added boron atom in amorphous Ta$_{36}$Si$_{14}$N$_{50}$, no ZPVE, mean of per-cell values; RPBE on rescaled r2SCAN geometries (remark: not checked against measurements; the glass itself settled at a site, which makes this unsure; a most stable site has a host atom moved to another place, and a lower one may have been missed; a learned potential made the glass); solution energy at the most stable site per atom, relative to α-rhombohedral B -0.37 eV
polar orthorhombic (Pca21) ZrO$_{2}$ with Zn on 3.12% of the cation sites and compensating vacancies on 1.56% of the O sites, lattice-matched to the polar phase's (111) plane under +2% biaxial strain, own minimum-energy orientation, cation disorder from a single Zr$_{31}$ZnO$_{63}$ SQS; r2SCAN+rVV10; effective CN of Zn 5.0; mean interatomic distance from Zn to its bonded neighbors 2.098 Å; effective CN of Zr 6.5; mean interatomic distance from Zr to its bonded neighbors 2.149 Å; effective CN of O 3.3; mean interatomic distance from O to its bonded neighbors 2.149 Å
Sr-doped monoclinic Hf$_{0.5}$Zr$_{0.5}$O$_{2}$ (P21/c) with Sr on 6.25% of cation sites and charge-compensating vacancies on 3.12% of O sites, lattice-matched to the polar phase's (001) plane under -2% biaxial strain, own minimum-energy orientation, cation disorder from a single Hf$_{15}$Zr$_{15}$Sr$_{2}$O$_{62}$ SQS; DFT-PBEsol (remark: not checked against measurements); film energy relative to the polar orthorhombic phase (Pca2_1) film -19.2 meV per formula unit
a-In-Zn-O (cation ratio In:Zn = 1:1), O atom (neighbours Zn at 1.85 Å (which has 3 O), Zn at 2.01 Å (4 O), Zn at 2.07 Å (4 O), In at 2.09 Å (5 O); 3.67 Å from the defect) at an O vacancy (charge +2; the missing O was bonded to 1 In and 2 Zn; nearest metals Zn at 2.0 Å, In at 2.1 Å, Zn at 2.4 Å, Zn at 3.4 Å and Zn at 3.4 Å), broadened by 1 eV, energy scale aligned to the experimental peak of ZnO; LAK with a full core hole on r2SCAN geometries (remark: not checked against measurements; a learned potential made the glass; includes a lasting rearrangement of the glass); O K-edge XANES peak height (absolute cross section, peak 1 of 4) 0.82 Mb; σ$_{abs}$ at O K-edge peak 2 of 4 0.79 Mb; photoabsorption cross-section σ at the 3rd of 4 O K-edge peaks 0.86 Mb; O K-edge XAS peak cross-section (peak 4 of 4) 0.48 Mb
a-Ga-Zn-O (cation ratio Ga:Zn = 1:1), O atom (bonded to 3 Ga and 1 Zn; 3.48 Å from the defect) at interstitial H (charge -1; as a hydroxyl; nearest metals Ga at 2.5 Å, Ga at 2.6 Å, Zn at 2.6 Å, Zn at 2.9 Å and Zn at 3.4 Å); DFT-r2SCAN (remark: not checked against measurements; a learned potential made the glass; metals trap two of the electrons; includes a lasting rearrangement of the glass; without the cell's charged background, about 0.2 eV higher per unit of positive charge; with the core hole its sign may differ); O 1s binding energy shift in the initial-state approximation, relative to the O mean in the pristine film -0.07 eV; initial-state ΔBE(O 1s) vs. the same atom without the defect 0.08 eV
O2 adsorbed on hydroxylated monoclinic ZrO2(001), with 7.5 bridging OH per nm², coverage 0.93 per nm², intact; r2SCAN+rVV10; adsorbate net charge from Bader analysis -0.02 e; shift in the local vacuum level above the surface upon adsorption -0.09 eV; absolute Hirshfeld spin moment of the adsorbate 1.95 μ_B
reactant complex (RC) of the silylation Ta(CH$_{3}$)$_{3}$Cl$_{2}$(g) + Si$_{2}$H$_{6}$(g) → Ta(SiH$_{3}$)(CH$_{3}$)$_{2}$Cl$_{2}$(g) + SiH$_{3}$CH$_{3}$(g), multiplicity: singlet; ωB97X-D3(BJ); r(Si–C) for the bond made in the reaction 4.00 Å; Mayer bond index of the Si-C bond that the reaction creates 0.00
tetragonal HfSiO$_{4}$ in I4$_{1}$/amd, vanadium on the Si site; r2SCAN with HSE06 band edges (remark: this method missed its lab check); most positive stable charge state 1 e; lowest stable net charge -2 e